DFT results

Task: estimate the r²SCAN+rVV10 result for the reaction Si-O + HCl → Si-Cl + H-O of one molecule with one Si-O bond in amorphous SiO2 of ordinary density, built by bond switching (at one 1.62 Å bond picked as typical, with the attacked Si bonded to 4 O, and the leaving O to 2 Si at an angle of 127° to the bond) (remark: not checked against measurements; the glass is a bond-switching model).
Answer: energy of the molecule beside the bond before it reacts (relative to the free gas and the empty glass) -0.33 eV